{"formula": "rhombohedral CdH12TeO9", "sg": "R3", "case": "at 3 GPa", "xc": "r2SCAN", "electron effective mass m* [m0]": 1.65}
{"formula": "BaRuO4", "sg": "I41/a", "xc": "SevenNet-0 (machine-learned potential)", "remark": "not the ground state; without LO-TO splitting", "maximum zone-center phonon frequency (no LO-TO splitting) [cm-1]": 782}
{"formula": "SnMgSSe", "case": "nanosheet, +1.5% biaxial strain in its plane", "xc": "r2SCAN", "m_h* (harmonic average over directions) [m0]": 1.486, "strain-induced change in total energy [meV/atom]": 4.840, "mean normal membrane stress (tension positive) [N/m]": 1.452}
{"formula": "rhombohedral Rh2Pd3", "sg": "R-3m", "case": "at 6 GPa", "xc": "r2SCAN", "calculated VBM–CBM gap [eV]": 0.00}
{"formula": "rhombohedral In5N3P2", "sg": "R3m", "xc": "r2SCAN", "lattice constant a [Å]": 3.770, "c-axis length [Å]": 47.02, "density [g cm⁻³]": 5.837, "average nearest-neighbor distance [Å]": 2.262}
{"formula": "orthorhombic Cd2N", "sg": "Pbcn", "xc": "HSE03", "D(E) averaged from about 0.4 eV below to about 0.4 eV above E_F [states/eV per atom]": 0.298}
{"formula": "WCo3Ni4", "sg": "I4/mmm", "xc": "MACE-MPA-0 (machine-learned potential)", "elastic stiffness constant C44 [GPa]": 137.0, "Poisson's ratio (Voigt–Reuss–Hill average)": 0.284, "longitudinal sound speed in the polycrystalline material [km/s]": 5.949, "shear sound speed (polycrystalline) [km/s]": 3.268, "θ_D from elastic constants [K]": 480.8}
{"formula": "rhombohedral SrBi2PbO6", "sg": "R3", "xc": "r2SCAN", "average volume per atom [A^3/atom]": 16.3}
{"formula": "orthorhombic Pd2Cu7Sn3", "sg": "Imm2", "xc": "MACE-MPA-0 (machine-learned potential)", "Voigt–Reuss–Hill shear modulus [GPa]": 35.23, "modulus of elasticity (Hill average) [GPa]": 96.20, "Poisson's ratio (Voigt–Reuss–Hill average)": 0.365, "longitudinal sound speed in the polycrystalline material [km/s]": 4.187, "shear sound speed (polycrystalline) [km/s]": 1.929, "θ_D from elastic constants [K]": 263.4}
{"formula": "hexagonal TaSi2", "experimental value": "band gap 0 eV (a metal, no gap)", "xc": "HSE12s", "calculated VBM–CBM gap [eV]": 0.00}
{"formula": "Li3CrH6", "sg": "C2/m", "xc": "HSEsol", "largest single-site spin moment (m_max) [μB]": 2.961}
{"formula": "orthorhombic Pt3Pd2In", "sg": "Fddd", "case": "-2% biaxial strain in the (001) plane", "xc": "r2SCAN", "average volume per atom [A^3/atom]": 15.6}